r2SCAN predicts that Li4N2O (space group Imm2, No. 44) has an incompressibility of 44 GPa.
r2SCAN predicts that Pt4S3Se(1 0 0) surface (space group I-42m, No. 121) has a surface energy per unit area of 1.10 J/m^2.
r2SCAN predicts that B2W3 (space group C2/m, No. 12) has a V/N of 11.7 Å^3/atom.
HSE06 predicts that Cd4MgO5 (space group C2/m, No. 12) has a formation energy from the elements of -1.34 eV/atom.